Simulation summary

When the reaction Ta(NMe2)5 → C10H29N5Ta* + H* (by C-H scission; Ta(NMe2)5 = pentakis(dimethylamido)tantalum) at a full inhibitor layer of bis(dimethylamino)dimethylsilane (bound by SiMe2(NMe2)2 → SiC6H17N2* + ½ H2; 1.9 per nm²) on clean Ru(0001) (1.57 nm² periodic slab, gas held at 10 Pa) is calculated with transition-state theory on rev-vdW-DF2//r²SCAN+rVV10 (remark: not checked against measurements; a product has no bond to the surface, and might desorb; an unconfirmed saddle; assumes that the H is carried off; the inhibitors move aside, over an unknown barrier; with estimated vibrations), the log10 of the net rate per site in s⁻¹, ignoring competing reactions (150 °C) is -19.3, the log10 of the net rate per site in s⁻¹, ignoring competing reactions (250 °C) is -16.8 and the log10 of the net rate per site in s⁻¹, ignoring competing reactions (350 °C) is -15.1. When the gas-phase reaction ScCl2(NEtMe) → ScCl2 + NEtMe is calculated with ωB97M-V//PBE0-D3(BJ) (remark: not checked against measurements), the bond dissociation enthalpy at 298 K is 362.3 kJ/mol, the Gibbs energy of reaction at 298 K and 1 bar is 310 kJ/mol, the Gibbs energy of reaction at 500 K and 1 bar is 272 kJ/mol and the Gibbs energy of reaction at 700 K and 1 bar is 236 kJ/mol. When monolayer WS2 sandwiched between two MoS2 monolayers in the AbA BaB AbA configuration (stacking sequence read from the bottom up, capital letters denote anions, lattice-matched by strain) is calculated with LDA (remark: not checked against measurements; the LDA lacks long-range dispersion), the interlayer binding energy (per interface) is 12.77 meV/Å². We ran LDA on SrSnO3 (perovskite) ((111) film at 0% biaxial strain, space group Pnma, pseudocubic axes a ≤ b ≤ c) (remark: the same calculation in PBEsol on the r2SCAN+rVV10 structure missed its lab check) and found that its optical permittivity along a is 4.36, its optical permittivity along b is 4.38 and its optical permittivity along c is 4.38.